{"compound": "Wulff-shaped particle of rock salt (Fm-3m) ZnO", "system": "Δμ(H2O) of -1.0 eV w.r.t. an isolated water molecule at 0 K, bulk and surface contributions only", "method": "one-shot HSE06 on r²SCAN+rVV10 orbitals and geometries", "remark": "the same calculation in r2SCAN+rVV10 missed its lab check; rough under about 2 nm", "equivalent sphere diameter below which it is more stable than the wurtzite (P63mc) phase (at that phase's density) [nm]": 0.79}